{"formula": "Zn₆CuZr₂", "case": "(0001)-oriented film, with a thickness of about 11 Å, orientation given in the ordered crystal's own axes", "xc": "WC", "mean density of states in a window of roughly ±0.2 eV centred on E_F [states/eV per atom]": 0.878}
{"formula": "(110) Co₅Ir₄ surface", "sg": "I4/mmm", "case": "slab thickness = 11.0 Å", "xc": "HISS", "mean density of states in a window of roughly ±0.2 eV centred on E_F [states/eV per atom]": 0.397, "spin polarisation in the vicinity of the Fermi level [%]": -1.29, "highest spin magnetic moment among all atomic sites [μ_B]": 2.179}
{"formula": "(110) AgNbZr₂ surface", "sg": "P4/mmm", "case": "slab thickness = 4.8 Å", "xc": "r2SCAN+D3(BJ)", "mean density of states in a window of roughly ±0.2 eV centred on E_F [states/eV per atom]": 1.118}
{"formula": "BiSn₂Ga₂", "sg": "P4/mbm", "xc": "r2SCAN+SOC", "mean density of states in a window of roughly ±0.2 eV centred on E_F [states/eV per atom]": 0.408}
{"formula": "Ti4AlSiC2", "sg": "P-6m2", "case": "(11-20) surface, 4.5 Å film", "xc": "HSE12", "mean density of states in a window of roughly ±0.2 eV centred on E_F [states/eV per atom]": 0.319}
{"formula": "(110) GaCuLaCa surface", "sg": "F4̄3m", "case": "slab thickness = 5.1 Å", "xc": "DFT-PBEsol", "mean density of states in a window of roughly ±0.2 eV centred on E_F [states/eV per atom]": 0.800}
{"formula": "NbPd2", "sg": "Immm", "xc": "BLYP", "mean density of states in a window of roughly ±0.2 eV centred on E_F [states/eV per atom]": 0.609, "average electron speed at the Fermi level [10⁵ m/s]": 5.436}
{"formula": "(100) triiron aluminide surface", "sg": "I4/mmm", "case": "slab thickness = 8.0 Å", "xc": "HISS", "remark": "doubtful: the run may have ended in a false, metastable or unconverged electronic or spin state", "mean density of states in a window of roughly ±0.2 eV centred on E_F [states/eV per atom]": 0.228, "spin polarisation in the vicinity of the Fermi level [%]": 27.55}
{"formula": "Al₃Cu₂", "sg": "P3̄m1", "xc": "DFT (r2SCAN)", "mean density of states in a window of roughly ±0.2 eV centred on E_F [states/eV per atom]": 0.214}
{"formula": "ZnAuPd₂", "case": "(110)-oriented film, ca. 9 Å thick, outermost gold exchanged for silver", "xc": "vdW-DF3-opt2", "mean density of states in a window of roughly ±0.2 eV centred on E_F [states/eV per atom]": 0.268}
{"formula": "HfZr5N5", "sg": "C2/m", "case": "(100) surface, 9.6 Å film", "xc": "hybrid DFT (HSE06)", "remark": "doubtful", "mean density of states in a window of roughly ±0.2 eV centred on E_F [states/eV per atom]": 0.350}
{"formula": "(100) Y₄SiAs₂Se surface", "sg": "I4̄m2", "case": "slab thickness = 11.5 Å", "xc": "DFT (r2SCAN)", "mean density of states in a window of roughly ±0.2 eV centred on E_F [states/eV per atom]": 0.113}
{"formula": "(110) Pt₃Sb₂ surface", "sg": "Ibam", "case": "slab thickness = 22.3 Å", "xc": "MVS", "mean density of states in a window of roughly ±0.2 eV centred on E_F [states/eV per atom]": 0.343}
{"formula": "(101̄0) InRuZr₆ surface", "sg": "R3̄", "case": "slab thickness = 9.3 Å", "xc": "DFT (r2SCAN)", "mean density of states in a window of roughly ±0.2 eV centred on E_F [states/eV per atom]": 1.044}
{"formula": "Ca4Pd2N", "sg": "I4/mmm", "case": "(100) surface, 7.0 Å film", "xc": "DFT (r2SCAN)", "remark": "doubtful: the k-mesh, or the interpolation on it, may be too coarse", "mean density of states in a window of roughly ±0.2 eV centred on E_F [states/eV per atom]": 0.356}
{"formula": "TaSn", "sg": "P213", "case": "(001) surface, 8.1 Å film", "xc": "DFT-PBEsol", "mean density of states in a window of roughly ±0.2 eV centred on E_F [states/eV per atom]": 0.573}
{"formula": "CrTiSiN", "sg": "R3m", "case": "(11-20) surface, 7.2 Å film", "xc": "DFT-PBEsol", "remark": "doubtful", "mean density of states in a window of roughly ±0.2 eV centred on E_F [states/eV per atom]": 0.707, "spin polarisation in the vicinity of the Fermi level [%]": -2.08, "highest spin magnetic moment among all atomic sites [μ_B]": 0.886}
{"formula": "(110) CoRu₃V₄ surface", "sg": "P4/mmm", "case": "slab thickness = 8.4 Å", "xc": "DFT (r2SCAN)", "remark": "doubtful", "mean density of states in a window of roughly ±0.2 eV centred on E_F [states/eV per atom]": 0.802, "spin polarisation in the vicinity of the Fermi level [%]": 7.87, "highest spin magnetic moment among all atomic sites [μ_B]": 1.631}
{"formula": "(101̄0) InAuSc surface", "sg": "P6₃/mmc", "case": "slab thickness = 16.5 Å", "xc": "DFT (r2SCAN)", "mean density of states in a window of roughly ±0.2 eV centred on E_F [states/eV per atom]": 0.575}
{"formula": "AlAu₂Ti₅", "sg": "I4/mmm", "xc": "HSEsol", "mean density of states in a window of roughly ±0.2 eV centred on E_F [states/eV per atom]": 0.558}
{"formula": "(110) Rh₂TaMg surface", "sg": "P4/mmm", "case": "slab thickness = 6.4 Å", "xc": "DFT (r2SCAN)", "mean density of states in a window of roughly ±0.2 eV centred on E_F [states/eV per atom]": 0.766}
{"formula": "Nb2AgF12", "sg": "P-1", "case": "sheet, 2 layers", "xc": "HSE06+D3(BJ)", "mean density of states in a window of roughly ±0.2 eV centred on E_F [states/eV per atom]": 0.374}
{"formula": "Ag4CuIn", "sg": "P4/mmm", "case": "(110) surface, 4.2 Å film", "xc": "DFT (LDA)", "remark": "doubtful", "mean density of states in a window of roughly ±0.2 eV centred on E_F [states/eV per atom]": 0.422}
{"formula": "AlPt₂", "case": "(100)-oriented film, ca. 11 Å thick, outermost platinum exchanged for gold", "xc": "DFT (r2SCAN)", "mean density of states in a window of roughly ±0.2 eV centred on E_F [states/eV per atom]": 0.404}